Computed values

With r²SCAN, we obtain for B6Co2Y (#71) an elastic stiffness C11 of 462 GPa, an elastic stiffness C12 of 161 GPa, an elastic stiffness C13 of 84.0 GPa, an elastic stiffness C22 of 342 GPa, an elastic stiffness C23 of 183 GPa and an elastic stiffness C33 of 513 GPa.
With r2SCAN+rVV10, we obtain for La5AuTe4 (I4/m) an elastic stiffness C11 of 120 GPa, an elastic stiffness C12 of 41.6 GPa, an elastic stiffness C13 of 16.9 GPa, an elastic stiffness C33 of 147 GPa, an elastic stiffness C44 of 16.2 GPa and an elastic stiffness C66 of 29.5 GPa.
With r2SCAN+rVV10, we obtain for Ag6S2Te (#12) (remark: elastically unstable) an elastic stiffness C44 of 5.7 GPa, an elastic stiffness C55 of 13.7 GPa, an elastic stiffness C66 of -2.0 GPa, an elastic stiffness C15 of 10.8 GPa, an elastic stiffness C25 of 7.8 GPa and an elastic stiffness C35 of 15.1 GPa.
With r²SCAN, we obtain for CaMgCu10 (Pmmm) an elastic stiffness C11 of 210 GPa, an elastic stiffness C12 of 81.7 GPa, an elastic stiffness C13 of 75.6 GPa, an elastic stiffness C22 of 167 GPa, an elastic stiffness C23 of 74.9 GPa and an elastic stiffness C33 of 165 GPa.
Calculations on Mo3V8 (#12) with r²SCAN yield an elastic stiffness C11 of 284 GPa, an elastic stiffness C12 of 169 GPa, an elastic stiffness C13 of 188 GPa, an elastic stiffness C22 of 274 GPa, an elastic stiffness C23 of 194 GPa and an elastic stiffness C33 of 258 GPa.
Calculations on TaSe2 (Pm) with r2SCAN+rVV10 yield an elastic stiffness C11 of 169 GPa, an elastic stiffness C12 of 52.7 GPa, an elastic stiffness C13 of 8.2 GPa, an elastic stiffness C22 of 172 GPa, an elastic stiffness C23 of 8.2 GPa and an elastic stiffness C33 of 46.2 GPa.
Calculations on S2SnSr2Te2 (#11) with r2SCAN+rVV10 yield an elastic stiffness C11 of 54.9 GPa, an elastic stiffness C12 of 21.5 GPa, an elastic stiffness C13 of 24.4 GPa, an elastic stiffness C22 of 57.1 GPa, an elastic stiffness C23 of 17.7 GPa and an elastic stiffness C33 of 73.5 GPa.
With r²SCAN, we obtain for TiZr (#38) an elastic stiffness C11 of 176 GPa, an elastic stiffness C12 of 86.9 GPa, an elastic stiffness C13 of 66.0 GPa, an elastic stiffness C22 of 136 GPa, an elastic stiffness C23 of 72.9 GPa and an elastic stiffness C33 of 164 GPa.